Computed values

According to r²SCAN+rVV10, Bi3Se2S2 (No. 12) has a CIE 1976 lightness of 72, an a* of -3, a color parameter b* of -5 and a CIELAB chroma of 6.